compound & space group & system & method & remark & result \\
\hline
WNb3STe7 & Pm & - & r2SCAN+rVV10 & - & density of states within about 0.4 eV of the Fermi energy 0.531 states/eV per atom \\
CrFePtNi & Pmm2 & -0.75% biaxial strain parallel to (100) & r2SCAN & - & density of states within about 0.4 eV of the Fermi energy 0.763 states/eV per atom; maximum atom-resolved spin moment 3.121 μB; strain energy 1.769 meV/atom; mean in-plane stress (negative in compression) -2.932 GPa \\
W2Si & Ibam & - & AM05 & - & density of states within about 0.4 eV of the Fermi energy 0.563 states/eV per atom \\
CoNiSi4 & C2/m & -3.6% strain applied along the [100] axis & PBEsol & - & density of states within about 0.4 eV of the Fermi energy 0.179 states/eV per atom; strain energy 13.87 meV/atom; σ (uniaxial, tension positive) -9.829 GPa \\
MnFe2Ni9 & P4/mmm & +3% biaxial strain parallel to (110) & r2SCAN & - & density of states within about 0.4 eV of the Fermi energy 0.552 states/eV per atom; electron spin polarization in an energy window around EF -46.29 %; maximum atom-resolved spin moment 3.676 μB \\
Ga3Al3N5Sb & Cm & - & PBEsol & doubtful & density of states within about 0.4 eV of the Fermi energy 0.119 states/eV per atom \\
ordered W0.75Mo0.25Si2 & C2/m & pressurized to 8 GPa & SCAN & - & density of states within about 0.4 eV of the Fermi energy 0.087 states/eV per atom \\
Pt2Hg2O7 & Fd-3m & +1% uniaxial strain along [001] & PBE & doubtful & density of states within about 0.4 eV of the Fermi energy 0.503 states/eV per atom \\
Ti4FeS8 & C2/m & - & PBEsol & - & density of states within about 0.4 eV of the Fermi energy 0.471 states/eV per atom \\
ordered AlTa0.5Nb0.5Se4 & C2/m & - & revPBE & - & density of states within about 0.4 eV of the Fermi energy 0.268 states/eV per atom \\
ordered Zr0.5Ti0.5SnS4 & P2/m & +0.8% biaxial strain parallel to (001) & LDA & - & density of states within about 0.4 eV of the Fermi energy 0.207 states/eV per atom \\
AuAg12In3 & Pmmm & +1.6% uniaxial strain along [010], other dimensions held & r2SCAN & - & density of states within about 0.4 eV of the Fermi energy 0.280 states/eV per atom; strain energy 1.795 meV/atom; σ (uniaxial, tension positive) 2.007 GPa \\
Au5Cu3Sn8 & P2/m & +1% strain applied along the [001] axis & vdW-DF2 & - & density of states within about 0.4 eV of the Fermi energy 0.449 states/eV per atom \\
W6CdSnSe6 & P-6 & - & GFN1-xTB (tight binding) & - & density of states within about 0.4 eV of the Fermi energy 0.185 states/eV per atom \\
W3MoGeSi7 & Amm2 & +3% biaxial strain in the (010) plane & PBEsol & - & density of states within about 0.4 eV of the Fermi energy 0.192 states/eV per atom \\
HfSi & Cmmm & started as Amm2 & AM05 & - & density of states within about 0.4 eV of the Fermi energy 0.521 states/eV per atom \\